Task: estimate the DFT (r2SCAN) result for the C15b HfNi5 (110) surface (half a layer of Ni termination above HfNi3).
Answer: vertical relaxation of surface nickel (negative towards the centre of the slab) -0.11 angstrom

Q: What does DFT (r2SCAN) give for the (100) surface of Ho2CdGe2 (P4/mbm) (ending in half a plane of Cd over Ge)?
A: The vertical relaxation of surface cadmium (negative towards the centre of the slab) is -0.09 angstrom.

Q: What does r²SCAN+rVV10 give for the BaSn2S4 (100) surface (Pnma, no. 62) (Ba termination above 2 S)?
A: The vertical relaxation of surface barium (negative towards the centre of the slab) is -1.23 angstrom.

Task: estimate the DFT (r2SCAN) result for the cubic GeSe (311) surface (half a layer of Ge termination above Se).
Answer: vertical relaxation of surface germanium (negative towards the centre of the slab) -0.29 angstrom

Task: estimate the r²SCAN+rVV10 result for the SmTe2 (111) surface (P4/nmm, no. 129) (Sm termination above Te).
Answer: vertical relaxation of surface samarium (negative towards the centre of the slab) -0.44 angstrom

Task: estimate the r²SCAN+U result for the Fe2(SeO4)3 (010) surface (P21/c, no. 14) (O (out of Se2O3) termination above 2 O, O, half a layer of Se, O, Se2O2 (out of Se2O3), O, 2 O, 2 Fe, O, 2 O, O, 2 Fe, 2 O, O, Se2O3, O, 2 O, O and 2 Se).
Answer: vertical relaxation of surface oxygen (negative towards the centre of the slab) 0.25 angstrom

Q: What does DFT (r2SCAN) give for the SrTiO3 (11-1) surface (P21/m, no. 11) (O termination above 2 O)?
A: The vertical relaxation of surface oxygen (negative towards the centre of the slab) is -0.14 angstrom.

Task: estimate the DFT (r2SCAN) result for the (100) surface of CaMg2Pt (Pnma) (ending in Ca over Pt).
Answer: vertical relaxation of surface calcium (negative towards the centre of the slab) -0.13 angstrom

Task: estimate the r²SCAN+rVV10 result for the (110) surface of DySb (Fm-3m) (ending in half a plane of DySb over DySb).
Answer: vertical relaxation of surface dysprosium (negative towards the centre of the slab) -0.27 angstrom and vertical relaxation of surface antimony (negative towards the centre of the slab) 0.07 angstrom

Task: estimate the DFT (r2SCAN) result for the KAu(SO4)2 (010) surface (C2/c, no. 15) (2 O termination above 2 O and 2 O).
Answer: vertical relaxation of surface oxygen (negative towards the centre of the slab) 0.04 angstrom

Task: estimate the DFT (r2SCAN) result for the (101) surface of MgNi2O4 (I41/a) (ending in half a plane of Ni over Mg).
Answer: vertical relaxation of surface nickel (negative towards the centre of the slab) -0.07 angstrom

Task: estimate the r²SCAN+U result for the (010) surface of La2NiO4 (Cmce) (ending in O over La).
Answer: vertical relaxation of surface oxygen (negative towards the centre of the slab) 0.00 angstrom